Calculated properties

Calculations on the reaction Ru(chd)(CO)3 → C9H7O3Ru* + H* (by C-H scission; Ru(chd)(CO)3 = tricarbonyl(1,3-cyclohexadiene)ruthenium) at a full inhibitor layer of acetylacetone (enol) (bound by Hacac → C5H7O2* + ½ H2; 2.5 per nm²) on clean Ru(0001) (lateral cell area: 1.57 nm²) with r2SCAN+rVV10 (remark: the inhibitors move aside, over an unknown barrier) yield a reacting C-H distance at the transition state of 1.63 Å, a reacting H-Ru distance at the transition state of 2.32 Å and a reacting C-Ru distance at the transition state of 2.36 Å.